* YRu2GeC [Cmcm]: r2SCAN formation energy -0.56 eV/atom
* RbK3Sb2O5 [Cm, #8]: r2SCAN volume 21.9 Å³/atom
* Ba5Au2In [I4/mcm]: r2SCAN resistivity times mean free path along worst axis 55.9 ×10⁻¹⁶ Ω m², spin polarisation of current -7 %
* NiSO4 [Pnma, #62]: r²SCAN+U energy above hull 8 meV/atom, density 3.89 g/cm³ [experimental value: NiSO4 (orthorhombic, Cmcm): density 4.01 g/cm³ (298 K)]